{"compound": "AlSbTeZn", "space_group": "No. 160", "method": "r²SCAN with independent particles and HSE06's gap, at long wavelengths", "zero-frequency birefringence at the independent-particle level": 0.033, "n(0) (IPA)": 2.93}
{"compound": "barium selenate", "space_group": "No. 62", "method": "r²SCAN with independent particles and HSE06's gap, at long wavelengths", "zero-frequency birefringence at the independent-particle level": 0.032, "n(0) (IPA)": 1.73}
{"compound": "Ba2InSbTe5", "space_group": "No. 62", "method": "r²SCAN+rVV10 with independent particles and HSE06's gap, at long wavelengths", "zero-frequency birefringence at the independent-particle level": 0.439, "n(0) (IPA)": 3.22}
{"compound": "AgCu6Mo5O24V", "space_group": "No. 1", "method": "r²SCAN+U with independent particles and r²SCAN+U's gap, at long wavelengths", "zero-frequency birefringence at the independent-particle level": 0.118, "n(0) (IPA)": 2.24}
{"compound": "ScO2", "space_group": "C2/m", "method": "r²SCAN with independent particles and HSE06's gap, at long wavelengths", "zero-frequency birefringence at the independent-particle level": 0.172, "n(0) (IPA)": 2.01}
{"compound": "ordered MgGe0.5Si0.5N2", "space_group": "No. 7", "method": "r²SCAN+rVV10 with independent particles and HSE06's gap, at long wavelengths", "zero-frequency birefringence at the independent-particle level": 0.020, "n(0) (IPA)": 2.03}
{"compound": "γ-indium sesquiselenide", "method": "r²SCAN+rVV10 with independent particles and HSE06's gap, at long wavelengths", "zero-frequency birefringence at the independent-particle level": 0.085, "n(0) (IPA)": 2.62}
{"compound": "Y3GaO6", "space_group": "Cmc21", "method": "r²SCAN with independent particles and HSE06's gap, at long wavelengths", "zero-frequency birefringence at the independent-particle level": 0.032, "n(0) (IPA)": 1.91}
{"compound": "hafnium vanadate", "space_group": "No. 205", "method": "r²SCAN+U with independent particles and r²SCAN+U's gap, at long wavelengths", "zero-frequency birefringence at the independent-particle level": 0.000, "n(0) (IPA)": 2.05}
{"compound": "MgIn2Te4", "space_group": "I-4", "method": "r²SCAN+rVV10 with independent particles and HSE06's gap, at long wavelengths", "zero-frequency birefringence at the independent-particle level": 0.021, "n(0) (IPA)": 2.76}
{"compound": "As2BaGa2", "space_group": "No. 14", "method": "r²SCAN with independent particles and HSE06's gap, at long wavelengths", "zero-frequency birefringence at the independent-particle level": 0.221, "n(0) (IPA)": 3.39}
{"compound": "GeO5SnSr", "space_group": "No. 15", "method": "r²SCAN with independent particles and HSE06's gap, at long wavelengths", "zero-frequency birefringence at the independent-particle level": 0.037, "n(0) (IPA)": 1.80}
{"compound": "Li4NH", "space_group": "I41/a", "method": "r²SCAN with independent particles and HSE06's gap, at long wavelengths", "zero-frequency birefringence at the independent-particle level": 0.111, "n(0) (IPA)": 2.06}
{"compound": "HP-bismuth sesquioxide", "method": "r²SCAN with independent particles and HSE06's gap, at long wavelengths", "zero-frequency birefringence at the independent-particle level": 0.033, "n(0) (IPA)": 2.42, "observed": "Bi2O3 (α (bismite), P21/c): refractive index 2.42 (at 589 nm)"}
{"compound": "Ga4SnSb2Se", "space_group": "I-42m", "method": "r²SCAN with independent particles and G0W0's gap, at long wavelengths", "zero-frequency birefringence at the independent-particle level": 0.102, "n(0) (IPA)": 3.82}
{"compound": "Ba2H10Mg3", "space_group": "No. 12", "method": "r²SCAN with independent particles and HSE06's gap, at long wavelengths", "zero-frequency birefringence at the independent-particle level": 0.015, "n(0) (IPA)": 1.96}